Simulation summary

At the r²SCAN+rVV10//rev-vdW-DF2 level, cyclo[C(CH3)(O)CHCHCHCH] adsorbed on Ru(0001) (remark: the same calculation in rev-vdW-DF2 missed its lab check) shows a formation energy (against CH4(g), H2O(g) and H2(g)) of 5.36 eV.
According to optB88-vdW//rev-vdW-DF2, SiH2OC(CF3)(CHC(CF3)(O)) on Rh(211) (remark: the same calculation in rev-vdW-DF2 missed its lab check; some starts fell apart, so it may be short-lived) has a formation energy (against H2O(g), CH4(g), SiH4(g), HF(g) and H2(g)) of 6.12 eV.
At the RPBE//rev-vdW-DF2 level, CHCHCHCCHCHO* on Ir(111) (remark: the same calculation in rev-vdW-DF2 missed its lab check) shows a formation energy (against CH4(g), H2O(g) and H2(g)) of 8.20 eV.
According to RPBE//rev-vdW-DF2, Mo(EtCp)2 adsorbed on Mo(110) (remark: the same calculation in rev-vdW-DF2 missed its lab check) has a formation energy (against Mo(s), CH4(g) and H2(g)) of 14.97 eV.
According to RPBE//rev-vdW-DF2, C(ads) on NiAl(110) with Al/Ni termination and 10.7 O(ads) per nm² already present (simulation cell of 0.94 nm² in the surface plane) (remark: the same calculation in rev-vdW-DF2 missed its lab check on clean surfaces; the surface itself rearranges) has a formation energy (against CH4(g) and H2(g)) of 2.57 eV and a change in adsorption energy from the clean surface (positive if weaker) of 0.17 eV.
At the HSE06 (relaxed in HSE06) level, F_i in amorphous InGaZnO4 with a low mass density of 5.53 g/cm³ (averaged over sites, Fermi level at E_C, chemical potential from ½F2) (remark: a learned potential made the glass; not checked against measurements) shows a formation energy (charge -1) of -3.41 eV.
At the r²SCAN level, oxygen interstitial (O_i) in a-In-Ga-Zn-O with In:Ga:Zn = 1:1:2 (at a site where it rests at charge 0 as a peroxide ion, with O bonded to Ga at 1.89 Å, Ga at 1.97 Å, and O bonded to Zn at 2.10 Å, In at 2.14 Å, Fermi level at the conduction band minimum, against ½O2) (remark: a learned potential made the glass; not checked against measurements, and a related check on crystals missed; a single hole may be bound too weakly; one site in one model) shows a formation energy (charge -1) of 0.12 eV.
At the DD-PBE0 level, amorphous indium zinc oxide (In:Zn = 1:2 in atomic ratio) with interstitial fluorine (site where it relaxes to a fluoride ion in the -1 charge state, d(F–Zn) = 1.88, 2.26, 2.30 Å, E_F = E_C, μ_F = ½E(F2)) (remark: a learned potential made the glass; not checked against measurements; one site in one model) shows a formation energy (charge -1) of -2.86 eV.